Simulation summary

1. AlLa6SnZn4 [I4/mmm]: HISS near-Fermi-level density of states (DOS, window half-width ≈ 0.4 eV) 0.660 states/eV per atom
2. Al2Cd2S6Zn [P1]: PET-MAD-S 1.6 (machine-learned potential) atomic volume 23.1 Å3/atom
3. GeSe [Cmcm]: DFT-LDA near-Fermi-level density of states (DOS, window half-width ≈ 0.2 eV) 0.115 states/eV per atom
4. C2LaNY2 [P-3m1], -2% biaxial strain in the (0001) plane: r²SCAN lattice constant a 3.537 angstrom, c-axis lattice parameter 9.223 angstrom, mass density 5.896 g/cc, avg. NN distance rNN 2.528 angstrom, shortest center-to-vertex distance in the Y coordination polyhedron 2.472 angstrom, longest Y–X distance (X = first-shell neighbor) 2.550 angstrom
5. ScGa4AlAs6 [P3m1]: r²SCAN (remark: doubtful) ⟨ε∞⟩ 10.59, polarization-averaged long-wavelength refractive index 3.255
6. AuNaO2 [Cmcm]: GGA-PBEsol formation energy -0.78 eV/atom
7. AlGeS2 [R-3m]: GGA-PBEsol θD from the mean sound velocity 355.0 K
8. stannite Cu2Se4SnZn, -1.6% uniaxial strain along [110]: PET-OMAD-S (machine-learned potential) lowest ω_opt(Γ) (< 0 if imaginary) 58.32 cm⁻¹
9. KAlO2 [P63/mmc]: r2SCAN+D3(BJ)-ATM (remark: without LO-TO splitting) ω_max(Γ) 795 cm⁻¹
10. W3Te4 [P63/m]: r2SCAN+SOC formation energy 0.30 eV/atom
11. BiOS2Sb [P4/nmm], +3% biaxial strain in the (001) plane, other dimensions held: HISS+SOC calculated minimum vertical band gap 0.693 eV
12. Cu6SnWSe4S4 [Imm2], +2.4% biaxial strain in the (010) plane: TM calculated minimum vertical band gap 0.394 eV